Q: What does r2SCAN ΔSCF on r2SCAN+rVV10 geometries give for a surface Ni atom (bonded to H and 5 Si, and to Si of the adsorbate; 0.2 Å above the adsorbate-free surface's top heavy atom) beside reacted SiH4 (split into SiH3 (on Ni and Si) and H (on Si)) on clean NiSi(010) (Pnma setting, b the shortest axis) (adsorbed at an areal density of 0.89/nm²) (remark: its lab check passed, but had no case like this; the thin slab distorts; the surface is metastable, as it has a lower form; its calibration, in a metal, may not carry over; other products may be lower)?
A: The binding energy of the Ni 2p3/2 photoemission line (zero at the Fermi level, calibrated using one measured line) is 853.18 eV.

Task: estimate the r2SCAN ΔSCF on r2SCAN+rVV10 geometries result for a surface Ni atom (bonded to 6 Al and 4 Ni, and to Al of the adsorbate; 0.2 Å below the adsorbate-free surface's top heavy atom) beside intact adsorbed Al(NMe2)3 on pristine NiAl(110) (adsorbed at an areal density of 1.08/nm²) (remark: its lab check passed, but had no case like this).
Answer: binding energy of the Ni 2p3/2 photoemission line (zero at the Fermi level, calibrated using one measured line) 853.11 eV, Ni 2p3/2 relative binding energy (substrate line set to zero) 0.24 eV, Ni 2p3/2 core-level shift excluding final-state screening, relative to the same line of the substrate 0.18 eV and relaxation contribution to the Ni 2p3/2 chemical shift with respect to the substrate peak 0.06 eV